Computed values

Compound & Space group & Method & Heat of formation [eV atom⁻¹] \\
\hline
RuNiPt$_{2}$ & Fm$\bar{3}$m, No. 225 & PET-OMat-S (machine-learned potential) & 0.22 \\
Ag$_{2}$CS$_{3}$ & P2$_{1}$/m, No. 11 & optB88-vdW & 0.02 \\
Sr$_{2}$AuAs & Fm$\bar{3}$m, No. 225 & LDA & -0.99 \\
Sn$_{3}$CdSSe$_{3}$ & R3m, No. 160 & LDA & -0.47 \\
Cd3ZnSe4 & R3m & PBEsol & -0.58 \\
TaNb2N5 & Cmc21 & PBEsol & -1.02 \\
ordered Mg$_{0.5}$Hg$_{0.5}$F$_{2}$ & P4/mmm, No. 123 & r2SCAN & -2.61 \\
HfRu3B & Pm-3m & r2SCAN & -0.52 \\